CH$_{3}$CHO on the Si-terminated IrSi(011) surface (axes b < a < c)
functional: detailed balance with unit sticking on optB88-vdW//rev-vdW-DF2
remark: the same calculation in rev-vdW-DF2 missed its lab check on binding energies
log10(k$_{d}$/s⁻¹) for desorption at 200 °C: 1.6
log10(k$_{d}$/s⁻¹) for desorption at 300 °C: 4.5
log10(k$_{d}$/s⁻¹) for desorption at 400 °C: 6.5

H-covered Si(111) at 11.7 H atoms/nm², starting from the clean (2×2) reconstruction with adatoms and rest atoms, 1.53 nm² cell
functional: rev-vdW-DF2//r2SCAN+rVV10
remark: a rebuilt layer, which a real surface needn't reach; r2SCAN+rVV10 missed its lab check on level shifts
ΔE$_{vac}$ vs. the unmodified surface (referenced to the potential deep in the slab): -0.18 eV

gas-phase dissociative electron attachment e⁻ + SbH2(OMe) → SbH2⁻ + OCH3
functional: CCSD(T)//ωB97X-D3(BJ)
remark: not checked against measurements
thermochemical onset at 0 K: 1.46 eV

bare Ru(0001), reaction [C4H7O]* + Ru(PhEt)(Et-chd) → [C4H7O]Ru(PhEt)* + Et-chd (Ru(PhEt)(Et-chd) = (1-ethyl-1,4-cyclohexadiene)(ethylbenzene)ruthenium) at a full inhibitor layer of butanal (bound by butanal → C4H7O* + ½ H2; 3.8 per nm²), less one molecule per cell,, 1.57 nm² cell
functional: optB88-vdW//r2SCAN+rVV10
remark: not checked against measurements; from a constrained structure, not a true saddle
apparent barrier (transition state vs. separated reactants): 0.56 eV
activation energy from the adsorbed state: 1.66 eV

H atom transfer from adsorbed CH$_{3}$CCH to the Si-terminated NiSi$_{2}$(111) surface, leaving CH$_{2}$CCH*
functional: rev-vdW-DF2
remark: not checked against measurements
ΔE$_{rxn}$ (species adsorbed separately): 0.34 eV

wurtzite AlN:Ge with 12.5% cation-site substitution and 4.17% of cation sites vacant for charge compensation, stress-free, one quasi-random Al40Ge6N48 cell, uniform polarization reversal through the layered hexagonal structure
functional: r2SCAN meta-GGA
remark: the same calculation in r2SCAN+rVV10 missed its lab check; real films switch at far lower fields
intrinsic E$_{c}$ from the steepest slope of the path (forward): 31.7 MV/cm
intrinsic switching field from the maximum slope of the energy path, backward: 30.0 MV/cm

Cu vacancy on Al-terminated D513 Cu2Al3(0001), top atoms shifted to the lowest form found in the cut's own cell
functional: r2SCAN meta-GGA
remark: not checked against measurements; its lowest form is Al vacancy plus Al on Cu's site; a lower path may exist; this form of the face wouldn't be stable in equilibrium
saddle-point unstable-mode frequency (absolute value): 1.4 THz

low-density non-crystalline InGaZnO$_{4}$ (mass density 4.75 g/cm³), Zn atom (neighbours O at 1.92, 1.92, 1.99 and 2.08 Å; nearest metal Ga at 3.04 Å; 3.24 Å from the defect) at interstitial H (charge 0; as H on metal; nearest metals Zn at 1.6 Å, In at 2.1 Å, Zn at 3.2 Å, In at 3.5 Å and Ga at 3.6 Å)
functional: HSE06 on r2SCAN geometries
remark: a learned potential made the glass; the structure isn't a minimum in HSE06; the isotropic part lacks core polarization; this form is never the stable one in HSE06
zinc-67 isotropic hyperfine constant: -6.8 MHz
principal value of A(⁶⁷Zn) with the smallest magnitude: -5.5 MHz
intermediate-magnitude principal component of the zinc-67 hyperfine interaction: -6.3 MHz
⁶⁷Zn HFC tensor principal value of greatest magnitude: -8.6 MHz

gaseous MoEt⁻, quintet, anion of: ethylmolybdenum
functional: ωB97M-V//ωB97X-D3(BJ)
ΔE$_{elec}$ (septet minus quintet): 0.42 eV

the reaction Ti(N(CH3)2)4(g) + 3 Al(CH3)3(g) → Al3Ti(s) + 4 CH3NCH2(g) + 5/2 C2H6(g) + 4 CH4(g)
functional: ωB97M(2) with measured sublimation enthalpies and rev-vdW-DF2's formation energy of the solid
remark: the same calculation in ωB97M-V missed its lab check
enthalpy of reaction at 298 K: 0.72 eV

SiF4 adsorbed on bare Si0.5Ge0.5(100), with buckled dimers (p(2×2)), coverage 0.82 per nm², intact
functional: rev-vdW-DF2//r2SCAN+rVV10
remark: the same calculation in r2SCAN+rVV10 missed its lab check; one random arrangement of the alloy; at best metastable, as a reacted form is lower in r2SCAN+rVV10
energy of adsorption, negative when adsorption is favorable: -0.26 eV

amorphous In2O3, O atom (of a hydroxyl; neighbours In at 2.24 Å (which has 6 O), In at 2.26 Å (6 O), In at 2.27 Å (6 O); H at 0.996 Å; 1.0 Å from the defect) at interstitial H (charge -1; as a hydroxyl; nearest metals In at 2.9 Å, In at 2.9 Å, In at 2.9 Å, In at 3.0 Å and In at 3.0 Å)
functional: HSE06 ΔSCF on r2SCAN geometries
remark: a learned potential made the glass; it may ionize in a larger cell; metals trap two of the electrons, and in HSE06 such forms are almost never as stable as charge +1; includes a lasting rearrangement of the glass; without the cell's charged background, about 0.2 eV higher per unit of positive charge
core-electron binding energy shift ΔCEBE of O 1s from the O mean in the defect-free film: 1.77 eV

gaseous HfCl4(PH3)⁺, doublet, cation of: tetrachloro(phosphine)hafnium
functional: ωB97X-D3(BJ)
highest Hirshfeld atomic spin density on any Cl atom: 0.11
Hirshfeld ρ$_{spin}$(PH₃): 0.64

one Ga-for-Si substitution 6.1 Å deep in CoSi$_{2}$(111) with Si termination
functional: rev-vdW-DF2
remark: this method missed its lab check on pure metals; the thin clean slab is slightly more stable with its upper planes slid
substitution energy E$_{sub}$ with GaH$_{3}$ gas minus 3/2 H$_{2}$ as the Ga reservoir and solid Si as the Si reservoir: -0.86 eV

gaseous Ta(NEt)I3⁺, doublet, cation of: (ethylimido)triiodotantalum
functional: ωB97X-D3(BJ)
max. bond angle I-Ta-N: 108 deg

gas-phase ion-pair formation e⁻ + SnMe(NMe2)2 → Sn(NMe2)2⁺ + CH3⁻ + e⁻
functional: PBE0-D3(BJ)//ωB97X-D3(BJ)
remark: not checked against measurements
thermochemical onset at 0 K: 8.03 eV

isolated Sc atom on a suspended pristine 1H-MoTe$_{2}$ monolayer, where it lands, in a periodic sheet of 63 atoms
functional: HSE06+rVV10 on r2SCAN+rVV10 geometries
highest occupied level relative to vacuum on the atom side: -3.74 eV
LUMO energy relative to the vacuum level on the atom's side: -3.20 eV

cubic Ta (Im$\bar{3}$m, cubic), free-standing wire, 0.83 nm across and running along [110],, 14 atoms per repeat, 300 K, current along the wire, by projection on atomic spheres
functional: r2SCAN meta-GGA
remark: magnetic here, unlike the bulk, perhaps spuriously; functionals differ widely on its moments; very sensitive to the Fermi level
fraction of the ballistic conductance carried by undercoordinated atoms: 92.0 %

bare Mo(110), dicarbonyl(cyclopentadienyl)(ethyl)ruthenium adsorbed, 1.12 nm² cell
functional: transition-state theory on optB88-vdW//r2SCAN+rVV10
remark: not checked against measurements
k$_{B}$ T² d ln k$_{des}$/dT for molecular desorption at 250 °C: 3.73 eV
log10 of the rate coefficient for molecular desorption in s⁻¹ at 150 °C: -23.9
log10 of the rate coefficient for molecular desorption in s⁻¹ at 250 °C: -15.4
log10 of the rate coefficient for molecular desorption in s⁻¹ at 350 °C: -9.6
log10 of the rate coefficient for molecular desorption in s⁻¹ at 450 °C: -5.5

molybdenite (MoS$_{2}$) (P6$_{3}$/mmc, hexagonal), P$_\text{Mo}$ center
functional: G0W0 from r2SCAN + r2SCAN+rVV10 relaxation energies
remark: not converged with the cell's size; not checked against measurements
(0/−) level relative to the valence band maximum: 0.40 eV

α-cristobalite SiO$_{2}$(101) slab with single (Q3) silanols at a coverage of 4.9 nm⁻², W atom (in C2H5F4W; bonded to 4 F and C, and to O of the surface) of the adsorbed product of the step O-WF5* + BEt3 → O-WEtF4* + BEt2F (earlier: WF6 binds at O-H and loses F as HF), coverage 0.61 per nm²
functional: r2SCAN ΔSCF on r2SCAN+rVV10 geometries
remark: its lab check passed, but had no case like this; its calibration, in a metal, may not carry over; the product may have lower forms; less sure, as electrons probably drifted into a level that the hole pulls down; functionals disagree widely; less sure for a transition metal in a compound
W 4f7/2 binding energy (referenced to the vacuum level of the adsorbate-free surface, calibrated to one measured line): 42.83 eV

gaseous WPhF5, name: pentafluoro(phenyl)tungsten
functional: ωB97M-V//ωB97X-D3(BJ)
C 2p component of the MO emptied upon vertical ionization: 97 %
hole-orbital RMS radius (vertical ionisation): 1.8 Å

amorphous multicomponent oxide with In, Ga and Zn cations in a mole ratio of 2:2:1, In atom (bonded to 6 O; 2.70 Å from the defect) at interstitial H (charge -1; as a hydroxyl; nearest metals Ga at 2.7 Å, In at 2.7 Å, In at 2.8 Å, In at 2.9 Å and In at 3.1 Å)
functional: r2SCAN meta-GGA
remark: not checked against measurements; a learned potential made the glass; metals trap two of the electrons, and in HSE06 such forms are almost never as stable as charge +1; without the cell's charged background, about 0.2 eV higher per unit of positive charge; with the core hole its sign may differ
initial-state In 1s core-level binding energy shift relative to the In average in the defect-free film: -0.07 eV
initial-state ΔBE(In 1s) vs. the same atom without the defect: 0.27 eV

pristine W(110), reaction [C6H5N3]* + Mo(CO)6 → [C6H5N3]Mo(CO)5* + CO at a full inhibitor layer of benzotriazole (bound by benzotriazole → C6H5N3*; 2.0 per nm²), 1.48 nm² cell, gas at 10 Pa
functional: transition-state theory on rev-vdW-DF2//r2SCAN+rVV10
remark: not checked against measurements; with estimated vibrations
common logarithm of the net per-site reaction rate in s⁻¹ at 150 °C, competition from other reactions ignored: -12.4
common logarithm of the net per-site reaction rate in s⁻¹ at 250 °C, competition from other reactions ignored: -10.5
common logarithm of the net per-site reaction rate in s⁻¹ at 350 °C, competition from other reactions ignored: -9.2

hexagonal SrNi$_{2}$Ge (P6$_{3}$/mmc, hexagonal), r2SCAN structure
functional: r2SCAN with spin–orbit coupling
ballistic conductance per unit area across the (0001) plane: 0.189 ×10¹⁵ S/m²
ballistic conductance per unit area across the (10$\bar{1}$0) plane: 0.862 ×10¹⁵ S/m²
ballistic conductance per unit area across the (11$\bar{2}$0) plane: 0.849 ×10¹⁵ S/m²
ballistic conductance per unit area across the (10$\bar{1}$1) plane: 0.818 ×10¹⁵ S/m²

baddeleyite-type HfO$_{2}$, Br$_\text{O}$ center, on the O site with 3 Hf neighbours at a mean 2.08 Å, net spin 1 μB at charge 0 and 0 μB at charge -1
functional: HISS
remark: such barriers missed their lab check, and real ones can be far lower
classical barrier for electron capture at charge state 0 (configuration-coordinate diagram): 0.06 eV
nonradiative electron capture barrier in the Marcus approximation, charge state 0 before capture: 0.07 eV

amorphous Ga2O3, Ga atom (bonded to 4 O; 3.05 Å from the defect) at an O vacancy (charge +2; the missing O was bonded to 3 Ga; nearest metals Ga at 2.0 Å, Ga at 2.1 Å, Ga at 2.7 Å, Ga at 3.0 Å and Ga at 3.0 Å)
functional: HSE06 on r2SCAN geometries
remark: such values missed their lab check; a learned potential made the glass
nuclear quadrupole coupling constant C_Q of ⁷¹Ga: 12.1 MHz

(001)-oriented polar orthorhombic ZrO$_{2}$ (space group Pca2_1) between short-circuited (110)-oriented tantalum electrodes, 8 cation planes thick, bcc Ta strained to fit the film, abrupt single-domain model, polarization counted from cubic fluorite, at the interface that the polarization points away from
functional: r2SCAN+rVV10
remark: not checked against measurements
O(film)–Ta(electrode) contacts per unit interface area: 22.5 per nm²
smallest interatomic separation between film-side O and electrode-side Ta: 2.12 Å
avg. contact length, film O to electrode Ta: 2.20 Å
Zr(film)–Ta(electrode) contacts per unit interface area: 28.8 per nm²
smallest interatomic separation between film-side Zr and electrode-side Ta: 2.94 Å
avg. contact length, film Zr to electrode Ta: 3.58 Å

zinc-blende SiC, Pd$_\text{C}$ center, charge +2
functional: r2SCAN meta-GGA
d(Pd–Si) for the 4 closest Si atoms: 2.23 Å
Pd–Si bond-stretching stiffness for each of the 4 Si atoms closest to Pd: 13.5 eV/Å²

first transition state in the aqueous cleavage of the Ge-S bond of Ge(OH)3-SGeH3 (a cluster model of sulfur-passivated germanium) by acid hydrolysis with H3O⁺, 3 further explicit waters, etchant at 1 mol/L, associative path; at this point: Ge-O forms and 2 H transfers
functional: ωB97M-V/SMD//B3LYP-D4
Ge-S WBO (bond to leaving group): 0.65
IAO partial charge of the central Ge: 1.58 e
partial charge on the leaving sulfur from intrinsic atomic orbital analysis: -0.28 e
bond order (Wiberg) of the nascent Ge–O bond: 0.36

an isolated pair of neutral Ne and Zr atoms, lowest electronic state found, the interaction energy over the bare nuclei's repulsion
functional: scalar-relativistic r2SCAN
remark: not checked against measurements
Coulomb screening factor for atoms 0.2 Å apart: 0.265
Coulomb screening factor for atoms 0.25 Å apart: 0.208
Coulomb screening factor for atoms 0.3 Å apart: 0.163
Coulomb screening factor for atoms 0.35 Å apart: 0.129
Coulomb screening factor for atoms 0.4 Å apart: 0.105
Coulomb screening factor for atoms 0.45 Å apart: 0.0865

reactant-side complex (gas-phase protolysis, TiI₄ + H₂O₂ → Ti(OOH)I₃ + HI), singlet
functional: PBE0-D3(BJ)//ωB97X-D3(BJ)
remark: not checked against measurements
H$_{rel}$ (298 K, separated reactants as zero): -30.9 kJ mol⁻¹